First-principles data

Within DFT (r2SCAN), ScTaRh2 (P4/mmm) is found to have an average atomic basin volume of scandium from Bader analysis of 10.1 Å³, an average atomic basin volume of tantalum from Bader analysis of 14.0 Å³ and an average atomic basin volume of rhodium from Bader analysis of 20.2 Å³. Within r2SCAN shifted to the HSE06 gap, Rb2PO3F (Pnma) is found to have a n (E ∥ a, λ = 589 nm) of 1.51, a nb(589 nm) of 1.53 and a RI at 589 nm (along c) of 1.53.